Computed values

PBEsol gives the (11-20) surface of AgZn2Ga (R3m) (7.3 Å film) an average DOS within approximately ±0.2 eV of the Fermi level of 0.321 states/eV per atom.
rVV10 predicts that CaGe2As2 (#166) has a calculated Eg of 0.00 eV.
PBEsol predicts that ZrNb4VIr2 (P-4m2) has an average DOS within approximately ±0.4 eV of the Fermi level of 0.792 states/eV per atom and a ΔH_mix relative to ZrNb5Ir2 (P-4m2) and ZrV5Ir2 (P-4m2) of 13.28 meV atom⁻¹.
WC predicts that a neutral Au vacancy (next to 3 As) in Ba2Au2SnAs (P-6m2) (24-atom cell, from the pure elements) (remark: doubtful: it includes the strain energy of another functional's geometry) has a defect formation energy of 1.01 eV.
HSEsol gives Pd4Ag3Ga(100) surface (#139) (4.2 Å thick film) an average DOS within approximately ±0.2 eV of the Fermi level of 0.112 states/eV per atom.
TM predicts that CoPdP(100) surface (#129) (7.1 Å thick film) (remark: doubtful: it includes the strain energy of another functional's geometry) has an E_surf of 2.10 J m⁻².
PBEsol gives Ga3Al2As4Sb (#8) an electron effective mass of 0.05 mₑ.
r²SCAN+D3(BJ) predicts that a free-standing 2D crystal of TeSe2 (#12) (1-layer) has an electron effective mass of 0.32 mₑ.
HSE06 predicts that Pt substituting for Cu in AuCuSi (F-43m) (1 in 8) has an average DOS within approximately ±0.4 eV of the Fermi level of 0.318 states/eV per atom.
r²SCAN+SOC gives Zr4Zn2In5 (#10) a cell volume per atom of 20.8 Å³ per atom.
vdW-DF-cx gives the (0001) surface of Au6GeBi2 (P-3m1) (17.4 Å film) a WF of 4.86 eV.
LDA gives Ru3NiAl6 (#38) (remark: doubtful: it includes the strain energy of another functional's geometry) a formation energy of -0.63 eV per atom.
mBJ predicts that a Ge atom occupying an Al lattice site (Ge_Al) (next to 6 C) in Al2CO (#166) (1 out of 16) has a calculated widest band gap in the vicinity of the Fermi level of 1.301 eV and a calculated energy gap between occupied and unoccupied states of 0.000 eV.
AM05 gives Mo8C3P (#89) (remark: doubtful: it includes the strain energy of another functional's geometry) a formation energy of 0.03 eV per atom.
r²SCAN+SOC predicts that VMo2 (#11) has an average DOS within approximately ±0.2 eV of the Fermi level of 0.595 states/eV per atom.
rev-vdW-DF2 gives an Al atom occupying a Ge lattice site (Al_Ge) in YPdZnGe2 (#119) (1 out of 10) (remark: doubtful: it includes the strain energy of another functional's geometry) a ΔE_sub of -0.35 eV.